Simulation summary

* non-polar orthorhombic (Pbcn) HfO2 with Sr on 6.25% of the cation sites and compensating vacancies on 3.12% of the O sites, with the dopants filling adjacent cation planes in turn, normal to the polar phase's b axis, fully relaxed Hf30Sr2O62 supercell: r2SCAN (remark: not checked against measurements) total energy relative to the ferroelectric orthorhombic phase (Pca21) 68.3 meV per formula unit
* monoclinic InGaZnO4 in P2/m, Ga-site Fe, Ga and Zn ordered in rows, charge +1, spin 2, about Cs symmetry, nucleus: O with 1 Fe at 1.83 Å and 2 Zn at 2.00 Å, 1.83 Å from the atom with the most spin: PBEsol on HSE06 geometries (remark: the sign means little, as η is near 1) ¹⁷O quadrupolar coupling constant C_Q -2.97 MHz